According to HSE06 on r2SCAN+rVV10 geometries, a bilayer of MoSiGeN4 (N-Ge-N-Mo-N-Si-N from the bottom) on MoSiGeN4 (N-Si-N-Mo-N-Ge-N from the bottom) in AbBcBbA BaAcAaB stacking (sites lettered from the bottom, anions in capitals) (remark: not checked against measurements) has a valence band maximum relative to the vacuum above (at Γ) of -5.536 eV, a share of the valence band maximum on layer 1 from the bottom of 50 %, a share of the valence band maximum on layer 2 from the bottom of 50 %, a conduction band minimum relative to the vacuum above (at K) of -3.764 eV, a share of the conduction band minimum on layer 1 from the bottom of 50 % and a share of the conduction band minimum on layer 2 from the bottom of 50 %.

According to optB86b-vdW, monolayer H-MoTe2 on a polar monolayer of α-In2Se3-type Ga2Te3 (2×2 on √3×√3 cells, rotated by 30°, the polar layer strained to fit, the polar layer's dipole towards H-MoTe2, which lies on its fourfold side) (remark: not checked against measurements; rough, as the gap is nearly or fully closed) has a valence band maximum relative to the vacuum above of -4.409 eV and a conduction band minimum relative to the vacuum above of -4.337 eV.

According to optB86b-vdW, an antiparallel-stacked AlTe bilayer (GaSe structure) in AbbA/CbbC stacking (sites lettered from the bottom, anions in capitals) (remark: not checked against measurements) has a valence band maximum relative to the vacuum above of -5.176 eV and a conduction band minimum relative to the vacuum above of -3.733 eV.

At the HSE06 on r2SCAN+rVV10 geometries level, a 6-layer stack of BN in Ab Bc Ab Bc Ca Ab stacking (sites lettered from the bottom, anions in capitals) (remark: not checked against measurements) shows a valence band maximum relative to the vacuum above (at K) of -6.278 eV, a share of the valence band maximum on layer 1 from the bottom of 98 %, a share of the valence band maximum on layer 2 from the bottom of 0.00 %, a share of the valence band maximum on layer 3 from the bottom of 2 %, a share of the valence band maximum on layer 4 from the bottom of 0.00 % and a share of the valence band maximum on layer 5 from the bottom of 0.00 %.

According to rev-vdW-DF2, monolayer PtSe2 on a polar monolayer of α-In2Se3-type Al2Se3 (1×1 on 1×1 cells, the polar layer strained to fit, the polar layer's dipole towards PtSe2, which lies on its fourfold side) (remark: not checked against measurements) has a valence band maximum relative to the vacuum above of -4.939 eV and a conduction band minimum relative to the vacuum above of -4.526 eV.

At the rev-vdW-DF2 level, CdI2-type ZnCl2 on PtS2 in antiparallel AbC AcB stacking (sites lettered from the bottom, anions in capitals, strained to a common lattice) (remark: not checked against measurements) shows a valence band maximum relative to the vacuum above of -6.323 eV and a conduction band minimum relative to the vacuum above of -4.591 eV.

At the rev-vdW-DF2 with spin-orbit coupling level, a bilayer of HfSSe (S-Hf-Se from the bottom) on HfSSe (Se-Hf-S from the bottom) in AcB CaB stacking (sites lettered from the bottom, anions in capitals) (remark: not checked against measurements) shows a valence band maximum relative to the vacuum above (at Γ) of -5.757 eV, a share of the valence band maximum on layer 1 from the bottom of 35 %, a share of the valence band maximum on layer 2 from the bottom of 65 %, a conduction band minimum relative to the vacuum above (at M) of -5.251 eV, a share of the conduction band minimum on layer 1 from the bottom of 71 % and a share of the conduction band minimum on layer 2 from the bottom of 29 %.

According to r2SCAN+rVV10, a bilayer of GaSe-type GaInTe2 (Te-Ga-In-Te from the bottom) in AbbA BccB stacking (sites lettered from the bottom, anions in capitals) (remark: not checked against measurements) has a valence band maximum relative to the vacuum above (at 0.12 of the way from Γ to K) of -5.352 eV, a share of the valence band maximum on layer 1 from the bottom of 41 %, a share of the valence band maximum on layer 2 from the bottom of 59 %, a conduction band minimum relative to the vacuum above (at M) of -4.138 eV, a share of the conduction band minimum on layer 1 from the bottom of 96 % and a share of the conduction band minimum on layer 2 from the bottom of 4 %.